Calculated properties

r²SCAN run on Au₇Bi₂Ga (P4̄m2) finished: intensity reflection coefficient at 450 nm = 61 %, intensity reflection coefficient at 550 nm = 67 %, intensity reflection coefficient at 633 nm = 70 %, intensity reflection coefficient at 650 nm = 71 %
r²SCAN run on Fe8Co2Si (C2/m) finished: Bader volume averaged over Fe sites = 11.2 Å3, Bader volume averaged over Co sites = 11.7 Å3, Bader volume averaged over Si sites = 13.3 Å3
r2SCAN+rVV10 run on CrSnSe2 (P21/m) finished: Fermi-level DOS including spin-orbit effects = 0.30 per eV per atom
r²SCAN run on B₂Mn₃ (P4/mbm) finished: density of states at the Fermi level = 0.58 per eV per atom
r2SCAN + spin-orbit coupling run on Lu₂O₅Ti (Cmcm) finished: valence-band spin splitting = 0.00 meV, spin-splitting coefficient αVB = 0.00 eV Å, spin splitting ΔCB = 0.00 meV, SOC-induced spin-splitting parameter α (conduction band) = 0.00 eV Å
r2SCAN+rVV10 run on AsBr₄Ra₄ (C2/m) finished: (ρλ)_max (worst transport axis) = 135 ×10⁻¹⁶ Ω m²
r2SCAN shifted to the HSE06 gap run on CeF₂LaSe₂ (P4mm) finished: n⊥c (λ = 589 nm) = 2.56, RI at 589 nm (along c) = 2.31
r²SCAN run on AuMoV (C2/m) finished: unscreened plasma frequency = 3.95 eV, root mean square (RMS) electron velocity on the Fermi surface = 4.29 ×10⁵ m/s, ρλ = 15.4 ×10⁻¹⁶ Ω m², minimum plasma energy ħω_p = 2.50 eV, maximum plasma frequency = 4.80 eV, resistivity–mean free path product along the best axis = 10.9 ×10⁻¹⁶ Ω m²